{"formula": "orthorhombic Ba₅SeS₃Te", "sg": "Imm2", "xc": "r²SCAN", "E_mix (ref. Ba₅Se₄Te and Ba₅S₄Te, both Immm) [meV/atom]": 6.068}